Simulation summary

When an O vacancy with added F near the interface of SiO<sub>2</sub> on the polar faces of 4H-SiC (3.1 Å into a-SiO<sub>2</sub> from interface 1, SiO<sub>2</sub>/4H-SiC(0001) (Si face)) is calculated with HSE06 (remark: one site in one model; this method missed its lab check), the (+1/0) charge transition level above the VBM of 4H-SiC is 2.62 eV and the (0/-1) charge transition level above the VBM of 4H-SiC is 2.98 eV.